Simulation summary

bare NiAl(110), surface Ni atom (bonded to 6 Al and 4 Ni, and to Cl of the adsorbate; 0.2 Å below the adsorbate-free surface's top heavy atom; one of 3 alike) beside reacted WCl6 (split into Cl4W (on Al and Ni) and 2 × Cl (on Al and Ni)), coverage 1.08 per nm² | r2SCAN on r2SCAN+rVV10 geometries (remark: other products may be lower) | Bader charge on Ni in the ground state: -1.41 e | Bader charge on core-ionised Ni, counting the hole's positive charge: -0.66 e | CLS_max − CLS_min for Ni 2p3/2 over like atoms (initial state): 0.34 eV
bare, unpassivated NiSi(010) (space group No. 62, Pnma setting, b shortest), surface Ni atom (bonded to 4 Si, and to N of the adsorbate; 0.1 Å above the adsorbate-free surface's top heavy atom) beside intact adsorbed benzotriazole, adsorption density 0.89 nm⁻² | r2SCAN on r2SCAN+rVV10 geometries (remark: the thin slab distorts; the surface is metastable, as it has a lower form) | Bader charge on Ni in the ground state: -0.29 e | Bader charge on core-ionised Ni, counting the hole's positive charge: 0.05 e